Relaxed structures from a DFT study of the aqueous oxidation of the Si-H bond of Si(SiH3)F2-H (a cluster model of silicon) by H2O2 with HCl; 3 further explicit waters, its parts already together, multistep oxidation

They can include metastable forms and fragments. Learned potentials proposed many of the starting structures.

The reactants' complex (1 Cl, 2 F, 13 H, 5 O and 2 Si atoms, singlet), relaxed in B3LYP-D4 in a continuum of water:
23
pbc="F F F"
F -0.472 -0.992 3.257
Si 0.091 -1.203 1.743
F 0.424 -2.805 1.77
Si 2.122 -0.071 1.476
H -1.052 -1.068 0.833
O -3.153 1.201 -0.055
O -2.906 0.073 -0.906
Cl -0.647 1.933 1.548
O 0.39 2.385 -1.311
O 0.923 -1.722 -1.094
O -0.54 0.171 -2.089
H 2.167 0.708 0.22
H 3.207 -1.092 1.43
H 2.374 0.814 2.639
H -2.283 1.357 0.416
H -3.02 -0.697 -0.317
H 0.564 -2.605 -1.277
H 0.137 2.348 -0.352
H 1.361 2.389 -1.318
H 1.822 -1.736 -1.46
H 0.041 -0.581 -1.718
H -0.115 1.082 -1.803
H -1.435 0.113 -1.633

The products' complex (1 Cl, 2 F, 13 H, 5 O and 2 Si atoms, singlet), relaxed in B3LYP-D4 in a continuum of water:
23
pbc="F F F"
F 0.093 0.692 -2.739
Si -1.237 0.022 -2.114
F -2.413 0.714 -2.977
Si -1.215 -2.296 -2.411
H -1.276 -0.084 0.147
O -1.41 0.576 -0.595
O 0.434 0.443 3.33
Cl -0.867 -1.643 1.379
O 0.058 2.824 0.147
O 1.802 1.407 1.379
O 1.81 -0.755 -0.015
H 0.044 -2.847 -1.862
H -2.393 -2.88 -1.729
H -1.291 -2.558 -3.87
H -0.586 2.123 -0.105
H 1.316 1.072 2.22
H 0.957 -0.004 4.015
H -0.425 3.425 0.735
H -0.023 -0.281 2.836
H 1.133 2.027 0.899
H 1.894 0.572 0.79
H 2.562 -1.349 0.134
H 1.035 -1.201 0.403

An intermediate (1 Cl, 2 F, 13 H, 5 O and 2 Si atoms, singlet), relaxed in B3LYP-D4 in a continuum of water:
23
pbc="F F F"
F 1.145 -1.013 -1.116
Si 1.956 -0.709 0.311
F 3.26 -1.694 -0.188
Si 3.262 1.251 0.307
H 1.614 -1.607 1.443
O 0.443 0.202 0.959
O 0.146 1.392 0.188
Cl -3.964 0.859 1.103
O -1.689 -1.107 1.196
O -2.033 0.968 -1.16
O -1.534 -1.571 -1.409
H 4.671 0.933 0.668
H 2.782 2.293 1.253
H 3.29 1.85 -1.057
H -0.805 -0.529 1.147
H -2.77 1.003 -0.457
H 0.035 2.074 0.877
H -2.472 -0.468 1.272
H -1.757 -1.503 0.278
H -1.174 1.195 -0.658
H -1.929 -0.01 -1.411
H -1.913 -2.215 -2.029
H -0.562 -1.594 -1.518

An intermediate (1 Cl, 2 F, 13 H, 5 O and 2 Si atoms, singlet), relaxed in B3LYP-D4 in a continuum of water:
23
pbc="F F F"
F -1.436 1.844 3.308
Si -0.906 0.915 1.985
F -0.101 2.194 1.32
Si -3.067 0.551 1.125
H -0.107 -0.007 2.83
O -0.129 -0.208 0.634
O -0.498 0.176 -0.709
Cl 2.988 -1.02 -2.29
O 2.244 -0.942 0.588
O -0.057 -1.807 -2.102
O 1.322 1.57 -1.618
H -4.067 0.521 2.228
H -3.452 1.665 0.214
H -3.189 -0.721 0.366
H 1.221 -0.621 0.615
H -0.172 -2.649 -1.631
H 0.284 0.844 -1.063
H 2.538 -1.01 -0.386
H 2.298 -1.837 0.974
H -0.376 -0.731 -1.298
H 0.916 -1.713 -2.253
H 1.978 0.884 -1.897
H 1.769 2.104 -0.94

The products' complex (1 Cl, 2 F, 13 H, 5 O and 2 Si atoms, singlet), relaxed in B3LYP-D4 in a continuum of water:
23
pbc="F F F"
F 0.811 -0.333 -1.973
Si -0.751 -0.641 -1.7
F -1.411 -0.272 -3.131
Si -1.142 -2.887 -1.195
H -1.412 0.368 0.283
O -1.352 0.494 -0.703
O 0.79 2.211 1.622
Cl -1.416 0.255 2.35
O -0.181 3.034 -0.592
O 2.555 0.528 0.962
O 0.747 -1.48 0.894
H -2.048 -3.442 -2.234
H 0.137 -3.633 -1.212
H -1.799 -2.988 0.129
H -0.812 3.767 -0.513
H 1.564 1.562 1.343
H 0.055 1.615 1.964
H -0.721 2.236 -0.787
H 0.42 2.624 0.75
H 2.899 0.697 0.07
H 1.985 -0.282 0.881
H 0.996 -2.334 1.278
H 0.086 -1.098 1.514
